crystal	case	method	remark	integrated IR absorption intensity per cell, polarised along the surface normal [km/mol]
α-cristobalite SiO$_2$(101) surface with 4.9 single silanol groups per nm²	band of the O-H stretch of OH bonded to Si (one mode per cell) at the reacting site after the step O-HfCl3* + HCOOH → O-HfCl2(O2CH)* + HCl (earlier: HfCl4 binds at O-H and loses Cl as HCl), in-plane cell area of 1.6 nm²	r2SCAN+rVV10	not checked against measurements; the product may have lower forms	5.7